DFT results

## Al₃In₂As₅ (space group R3m)
LAK results
orientationally averaged effective hole mass (harmonic average): 0.240 m₀

## TiCa₂SiO₆ (space group P4/mmm), uniaxial strain ε = +1% along [110]
LAK results
orientationally averaged effective hole mass (harmonic average): 1.148 m₀
strain-induced change in total energy: 1.035 meV per atom
σ (uniaxial, tension positive): 3.357 GPa